DFT results

| crystal | symmetry | system | experiment | theory | remark | result |
|---|---|---|---|---|---|---|
| Ti5Hf3C2N4 | No. 1 | - | - | HISS | doubtful: it includes the strain energy of another functional's geometry | mixing energy relative to Hf4CN2 and Ti4CN2 in the P1 structure 33.16 meV per atom |
| Ta5VN10 | Amm2 | - | - | PBEsol | doubtful: the cell and its end members may not have kept one structure | mixing energy relative to Ta3N5 and V3N5 in the Cmcm structure 38.42 meV per atom |
| Cd2Zn5S5Se2 | R3m | - | - | vdW-DF3-opt2 | - | formation energy from the elements -0.76 eV per atom |
| CuC4N2H4Cl2 | No. 12 | free-standing 2D crystal, 2-layer slab | - | r2SCAN+D3(BJ)-ATM | - | directional harmonic mean hole mass ⟨1/m_h*⟩⁻¹ 1.470 m0; largest local magnetic moment (spin contribution) 0.609 μB |
| PtPdCo4Ni2 | No. 6 | - | - | HSE06 | - | theoretical E_gap 0.00 eV |
| RbCsH2BrCl3 | No. 5 | - | - | HSE06 | - | Debye temperature Θ_D from the average sound velocity 135.0 K |
| Ni5Pt2Fe | No. 65 | neutral platinum antisite on the nickel site (Pt_Ni) (site 1 of 3), supercell size: 32 atoms | - | PBEsol | - | near-Fermi-level density of states (DOS, window half-width ≈ 0.4 eV) 1.254 states/eV per atom; spin polarization around the Fermi energy -36.94 %; net magnetic moment of the simulation cell (spin only) 25.98 μB; largest local magnetic moment (spin contribution) 2.910 μB |
| orthorhombic LaTiO3 | Pnma | P substituting for O (4-fold site), 1 in 24 | - | r2SCAN | - | length of lattice vector a 5.568 Å; length of lattice vector b 8.178 Å; unit cell dimension c 5.558 Å; average bond length at the dopant site (2 nearest neighbors) 2.264 Å; change in average atomic volume 3.017 % |
| Au2NbZr5 | No. 115 | - | - | r2SCAN | - | ρ_calc 9.649 g/cm^3; mean NN distance 2.789 Å; length of lattice vector a 5.468 Å; unit cell dimension c 5.426 Å; average distance between Nb and its 14 nearest neighbours 3.163 Å; average distance between Zr and its 14 nearest neighbours 3.171 Å |
| CsBeCl3 | C2/m | (110) surface, 14.0 Å film | - | HSE12 | - | theoretical direct band gap 6.923 eV |
| fergusonite YNbO4 | C2/c | Al substituting for Nb, 1 in 4 | - | PBEsol | - | net magnetic moment of the simulation cell (spin only) 2 μB; largest local magnetic moment (spin contribution) 0.439 μB |
| YZr3Al8 | P3m1 | Ti substituting for Zr (next to 12 Al, 3 Y and 1 Zr), 11.1% Ti | - | HSE06 | - | near-Fermi-level density of states (DOS, window half-width ≈ 0.4 eV) 0.322 states/eV per atom |
| Ba2Cu3O5 | Immm | (010) surface, 5.9 Å film | - | r2SCAN | - | near-Fermi-level density of states (DOS, window half-width ≈ 0.2 eV) 0.519 states/eV per atom |
| LiInS2 | Pna21 | (100) surface, 13.8 Å film | bulk LiInS2 (Pna21): band gap = 3.59 eV (298 K) | r2SCAN+D3(BJ)-ATM | - | theoretical E_gap 2.16 eV |
| Ti3HfC2Si2 | No. 6 | neutral carbon vacancy (V_C) (next to 1 Hf and 5 Ti), 32-site supercell, all Δμ = 0 relative to the elemental phases | - | rev-vdW-DF2 | doubtful: it includes the strain energy of another functional's geometry | defect formation energy 2.67 eV |
| Zn5Mg3S7Se | No. 156 | substitutional cadmium on the zinc site (Cd_Zn) (site 5 of 5), substitution level 1/15 | - | r2SCAN | - | length of lattice vector a 3.919 Å; unit cell dimension c 25.60 Å; average bond length at the dopant site (4 nearest neighbors) 2.532 Å; change in average atomic volume 1.063 % |
| BaCu2Sb2Se6 | P-1 | (010) surface, 6.8 Å film | - | LDA | - | ionisation energy 5.23 eV |
| YB6 | Pm-3m | Bi substituting for Y, 1 in 8 | - | r2SCAN+SOC | - | substitution energy E_sub 6.06 eV |
| ZnLi3Ru2Zr6 | No. 107 | - | - | r2SCAN | - | shear sound speed (polycrystalline) 2.480 km/s; Debye temperature Θ_D from the average sound velocity 314.4 K |
| V2Nb4C3 | No. 157 | - | - | MACE-MPA-0 (machine-learned potential) | - | lowest zone-centre optic mode frequency (negative when imaginary) 153.8 cm⁻¹ |
| AgScTe2 | No. 160 | - | - | HSE06 | - | theoretical direct band gap 1.876 eV |
| zinc metasilicate ilmenite | - | substitutional iridium on the silicon site (Ir_Si), substitution level 1/8 | - | MVS | - | theoretical maximum bandgap in the neighbourhood of the Fermi energy 3.155 eV; theoretical ε(lowest unoccupied) − ε(highest occupied) 0.000 eV |
| YAu6Al | C2/m | (010) surface, 6.5 Å film | - | HSE06 | - | theoretical E_gap 0.00 eV |
| Mg3Si2 | P4/mbm | Al substituting for Si, 1 in 16 | - | WC | - | near-Fermi-level density of states (DOS, window half-width ≈ 0.4 eV) 0.276 states/eV per atom |
| Ti2WNi | P4/mmm | (110) surface, 6.6 Å film | - | PBEsol | - | theoretical E_gap 0.00 eV |
| AlCu2CaS4 | No. 121 | neutral aluminum vacancy (V_Al), 32-site supercell, all Δμ = 0 relative to the elemental phases | - | r2SCAN+D3(BJ)-ATM | doubtful: it includes the strain energy of another functional's geometry | defect formation energy 5.40 eV |
| In3AuCa3Ge2 | No. 189 | - | - | r2SCAN | - | mean atomic volume 23.5 Å3/atom |
| Sr2Ag | I4/mcm | (101) surface, 15.8 Å film | - | r2SCAN+SOC | - | work function Φ 2.54 eV |
| Al2GaInO6 | No. 148 | neutral gallium antisite on the aluminum site (Ga_Al), supercell size: 40 atoms | - | r2SCAN | - | average outward breathing displacement of the defect's nearest neighbours 0.058 Å; largest displacement magnitude among host-lattice atoms 0.075 Å |
| indium digermanate | No. 227 | substitutional rhodium on the germanium site (Rh_Ge), substitution level 1/8 | - | r2SCAN | - | net magnetic moment of the simulation cell (spin only) 1 μB |
| W5V3 | No. 229 | substitutional niobium on the vanadium site (Nb_V), substitution level 1/12 | - | r2SCAN+SOC | - | near-Fermi-level density of states (DOS, window half-width ≈ 0.4 eV) 0.601 states/eV per atom |
| SnMgP | - | slab model of the (100) surface, around 9 Å in thickness, indices relative to the ordered structure's axes, outermost Mg exchanged for Ca | - | mTASK | - | work function Φ 1.91 eV |